First-principles data

Calculations on F6KLiRh [P312] with GGA-PBEsol yield a formation enthalpy of -2.21 eV per atom.